Calculated properties

With DFT-r2SCAN, we obtain for Pd solute in Al at 600 K a ΔG_seg at grain boundaries of -0.352 eV, a minimum segregation energy of -0.528 eV and a change in crystal volume due to one solute atom of -3.66 Å^3.

Calculations on Bi solute in Ni at 600 K with DFT-r2SCAN yield a ΔG_seg at grain boundaries of -1.13 eV, a minimum segregation energy of -1.53 eV and a change in crystal volume due to one solute atom of 12.6 Å^3.

With DFT-r2SCAN, we obtain for Bi solute in Cu at 550 K a ΔG_seg at grain boundaries of -1.05 eV, a minimum segregation energy of -1.52 eV and a change in crystal volume due to one solute atom of 16.3 Å^3.

Calculations on Ti solute in Cu at 550 K with DFT-r2SCAN yield a ΔG_seg at grain boundaries of -0.428 eV, a minimum segregation energy of -0.527 eV and a change in crystal volume due to one solute atom of 5.16 Å^3.

With DFT-r2SCAN, we obtain for Te solute in Cu at 550 K a ΔG_seg at grain boundaries of -0.985 eV, a minimum segregation energy of -1.24 eV and a change in crystal volume due to one solute atom of 13.4 Å^3.

Calculations on Br solute in Al at 600 K with DFT-r2SCAN yield a ΔG_seg at grain boundaries of -1.57 eV, a minimum segregation energy of -1.93 eV and a change in crystal volume due to one solute atom of 12.8 Å^3.